Calculated properties

1. V$_{5}$Pd (space group P4/mmm, tetragonal): OFR2 optical reflectivity at a wavelength of 589 nm 59.47 %, refractive index at 589 nm 3.165, extinction coefficient k at 589 nm 3.726, refractive index at 193 nm 0.966, extinction coefficient k at 193 nm 2.354
2. cubic Laves phase HfCr$_{2}$: r2SCAN B$_{0}$ 202 GPa
3. Co2ZnSi (space group P4/mmm): MS1 (remark: doubtful: it includes the strain energy of another functional's geometry) formation energy per atom -0.3 eV per atom
4. Hf$_{2}$TaWSi$_{2}$ (space group Pmn2$_{1}$, orthorhombic), (2+2) SL: AM05 optical reflectivity at a wavelength of 589 nm 54.36 %, refractive index at 589 nm 3.745, extinction coefficient k at 589 nm 3.210, refractive index at 193 nm 2.011, extinction coefficient k at 193 nm 2.175
5. Mg$_{2}$TiVIr$_{2}$Zn$_{2}$ (space group P$\bar{4}$m2, tetragonal), (1+1) SL: SG4 calculated energy band gap 0.0 eV
6. FeCl$_{2}$, nanosheet, 180°-twisted bilayer, Cl-on-Cl stacking: HSEsol (remark: doubtful: this k-mesh is coarse for a metal) E$_{vac}$ − E$_{F}$ 5.5 eV
7. MgIrRuCoC (space group Pmmm, orthorhombic), (3+3) SL: HSE06 (remark: doubtful: it includes the strain energy of another functional's geometry) formation energy per atom 0.0 eV per atom
8. Cs2Cd2PBi (space group P4mm): r2SCAN volume per atom 34 Å³/atom
9. HfVNi$_{2}$Ge$_{2}$ (space group Pmm2, orthorhombic), (2+2) SL: r2SCAN net magnetization 0.3 Bohr magnetons per atom
10. ScCoBC (space group Pmm2), 2 + 2 superlattice: rVV10 (remark: doubtful: it includes the strain energy of another functional's geometry) formation energy per atom -0.3 eV per atom
11. PtRhIn$_{4}$ (space group P4/mmm, tetragonal), (1+1) SL: MACE-MPA-0 (machine-learned potential) modulus of rigidity (Hill average) 24.08 GPa, polycrystalline Young's modulus (Hill) 65.57 GPa, Hill-averaged Poisson ratio 0.361, v$_{L}$ (polycrystal) 3.434 km/s, isotropic aggregate V$_{S}$ 1.600 km/s, θ$_{D}$ from the mean sound velocity 190.6 K
12. Ag2InGaO4 (space group P2/c), 2 + 2 superlattice: SevenNet-l3i5 (machine-learned potential) modulus of rigidity (Hill average) 33.73 GPa, polycrystalline Young's modulus (Hill) 92.41 GPa, Hill-averaged Poisson ratio 0.370, v$_{L}$ (polycrystal) 4.859 km/s, isotropic aggregate V$_{S}$ 2.210 km/s, θ$_{D}$ from the mean sound velocity 308.1 K